{"formula": "rock-salt MgO", "case": "defect pair of a substitutional sodium impurity at the magnesium site and a substitutional lithium impurity at the magnesium site, charge 0, spin 1, about C2v symmetry, nucleus: O with 5 Mg at 2.07 to 2.13 Å and 1 Li at 2.11 Å, 3.02 Å from the atom with the most spin, mean of 2 alike", "xc": "r²SCAN on HSE06 geometries", "remark": "HSE06, which gave the structure, may spread the hole too far", "oxygen-17 quadrupole coupling constant (QCC) [MHz]": -1.57, "spin-up minus spin-down electron count in the atom's Voronoi cell [electrons]": 0.110}
{"formula": "monoclinic HfO₂", "sg": "P2₁/c", "case": "defect pair of interstitial oxygen and a substitutional niobium impurity at the hafnium site, charge -2, spin 1/2, about C1 symmetry, nucleus: O with 1 Nb at 2.03 Å, 3 Hf at 2.11 to 2.82 Å and 1 O at 2.31 Å, 2.03 Å from the atom with the most spin", "xc": "r²SCAN on HSE06 geometries", "oxygen-17 quadrupole coupling constant (QCC) [MHz]": -2.04, "spin-up minus spin-down electron count in the atom's Voronoi cell [electrons]": 0.023}
{"formula": "alpha-quartz GeO₂", "sg": "P3₁21", "case": "defect pair of a substitutional silicon impurity at the germanium site and a substitutional hafnium impurity at the germanium site, charge +1, spin 1/2, about C1 symmetry, nucleus: O with 1 Ge at 1.74 Å and 1 Hf at 1.91 Å, 3.1 Å from the atom with the most spin", "xc": "r²SCAN on HSE06 geometries", "remark": "HSE06, which gave the structure, may spread the hole too far", "oxygen-17 quadrupole coupling constant (QCC) [MHz]": -4.22, "spin-up minus spin-down electron count in the atom's Voronoi cell [electrons]": 0.072}
{"formula": "ordered Hf₀.₅Zr₀.₅O₂", "sg": "Pc", "case": "substitutional manganese impurity at the hafnium site, polar orthorhombic phase, Hf and Zr in alternate (001) planes, charge -2, spin 5/2, about C1 symmetry, nucleus: O with 1 Zr at 2.04 Å, 1 Hf at 2.06 Å and 1 Mn at 2.09 Å, 2.09 Å from the atom with the most spin", "xc": "r²SCAN on HSE06 geometries", "oxygen-17 quadrupole coupling constant (QCC) [MHz]": 1.25, "spin-up minus spin-down electron count in the atom's Voronoi cell [electrons]": 0.053}
{"formula": "sapphire (Al₂O₃)", "case": "substitutional iridium impurity at the aluminum site, charge +2, spin 1, about C1 symmetry, nucleus: O with 3 Al at 1.88 to 2.04 Å and 1 Ir at 1.95 Å, 1.95 Å from the atom with the most spin", "xc": "DD-PBE0 on HSE06 geometries", "remark": "the sign means little, as η is near 1", "oxygen-17 quadrupole coupling constant (QCC) [MHz]": -5.58}
{"formula": "B4 ZnO", "case": "substitutional iridium impurity at the zinc site, charge +2, spin 1/2, about Cs symmetry, nucleus: O with 4 Zn at 1.94 to 1.98 Å, 5.05 Å from the atom with the most spin, mean of 2 alike", "xc": "HSE", "remark": "sensitive to the k-mesh", "oxygen-17 quadrupole coupling constant (QCC) [MHz]": -0.41, "η_Q": 0.17, "spin-up minus spin-down electron count in the atom's Voronoi cell [electrons]": 0.005, "local p-channel spin population (PAW-sphere projection) [electrons]": 0.004}
{"formula": "hexagonal La2O3", "sg": "P-3m1", "case": "Sn on La's site, charge 0, spin 1/2, about C3v symmetry, nucleus: O with 5 La at 2.42 to 2.83 Å, 3.21 Å from the atom with the most spin, mean of 3 alike", "xc": "r²SCAN on HSE06 geometries", "remark": "this charge is never the stable one", "oxygen-17 quadrupole coupling constant (QCC) [MHz]": 0.89, "spin-up minus spin-down electron count in the atom's Voronoi cell [electrons]": 0.037}
{"formula": "beta-Ga₂O₃", "sg": "C2/m", "case": "defect pair of a substitutional zirconium impurity at the gallium site and a substitutional lithium impurity at the gallium site, charge +1, spin 1, on the Ga site with 4 O at a mean 1.84 Å and the Ga site with 6 O at a mean 2.00 Å, about C1 symmetry, nucleus: O with 2 Ga at 1.89 to 2.01 Å and 1 Li at 1.92 Å, 2.99 Å from the atom with the most spin", "xc": "r²SCAN on HSE06 geometries", "oxygen-17 quadrupole coupling constant (QCC) [MHz]": -11.1, "spin-up minus spin-down electron count in the atom's Voronoi cell [electrons]": 0.762}
{"formula": "quartz (SiO₂)", "sg": "P3₂21", "case": "defect pair of a substitutional hafnium impurity at the silicon site and a substitutional germanium impurity at the silicon site, charge -1, spin 1/2, about C1 symmetry, nucleus: O with 1 Si at 1.59 Å and 1 Ge at 1.83 Å, 1.83 Å from the atom with the most spin", "xc": "r²SCAN on HSE06 geometries", "remark": "a lower, rearranged state exists", "oxygen-17 quadrupole coupling constant (QCC) [MHz]": -4.43, "spin-up minus spin-down electron count in the atom's Voronoi cell [electrons]": 0.133}
{"formula": "anatase (TiO₂)", "case": "defect pair of a substitutional fluorine impurity at the oxygen site and a substitutional aluminum impurity at the titanium site, charge +1, spin 1/2, about C1 symmetry, nucleus: O with 1 Al at 1.84 Å and 2 Ti at 1.90 to 1.98 Å, 2.65 Å from the atom with the most spin", "xc": "r²SCAN on HSE06 geometries", "remark": "a lower, rearranged state exists", "oxygen-17 quadrupole coupling constant (QCC) [MHz]": -0.99, "spin-up minus spin-down electron count in the atom's Voronoi cell [electrons]": 0.054}
{"formula": "monoclinic ZrO₂", "sg": "P2₁/c", "case": "defect pair of a substitutional gallium impurity at the zirconium site and a substitutional gallium impurity at the zirconium site, charge -1, spin 1/2, about C1 symmetry, nucleus: O with 4 Zr at 2.15 to 2.29 Å, 2.85 Å from the atom with the most spin", "xc": "r²SCAN on HSE06 geometries", "remark": "this charge is never the stable one", "oxygen-17 quadrupole coupling constant (QCC) [MHz]": 0.65, "spin-up minus spin-down electron count in the atom's Voronoi cell [electrons]": 0.016}
{"formula": "HfSiO4", "sg": "I41/amd", "case": "Mn on Hf's site, charge +1, spin 2, about Cs symmetry, nucleus: O with 1 Si at 1.64 Å, 1 Mn at 1.89 Å and 1 Hf at 2.19 Å, 1.89 Å from the atom with the most spin, mean of 2 alike", "xc": "PBEsol on HSE06 geometries", "remark": "the ground state is unsure; the sign means little, as η is near 1", "oxygen-17 quadrupole coupling constant (QCC) [MHz]": 4.93}